formula & symmetry & case & functional & remark & result \\
\hline
4H-silicon carbide & - & $\mathrm{C_{Si}}$–$\mathrm{S_{C}}$, 4H polytype, charge +1, Cs symmetry, local vibrational mode: the only one, mostly of atoms other than the defect's C, in a phonon gap & DFT-r2SCAN & its lab check passed, but had no case like this & ω$_{harm}$ 697 cm-1 \\
diamond cubic silicon & Fd$\bar{3}$m, #227 & point defect $\mathrm{Ni_{Si}}$, charge -1, 1 unpaired electron, no free-carrier scattering & r2SCAN + T-matrix and Boltzmann transport & this method missed its lab check on dopants that give free carriers; leaves out scattering by the defect's spin or reorientation; rough, as its electronic state depends on the k-points; sensitive to a small gap between the defect's levels & lattice thermal conductivity at room temperature for a defect concentration of 1 × 10¹⁷ cm⁻³ 163 W/m-K; lattice thermal conductivity at room temperature for a defect concentration of 1 × 10¹⁸ cm⁻³ 149 W/m-K; lattice heat conductivity for 1 × 10¹⁹ defects per cubic centimeter at room temperature 107 W/m-K; 300 K lattice thermal conductivity at a defect density of 1E20 cm-3 44.7 W/m-K \\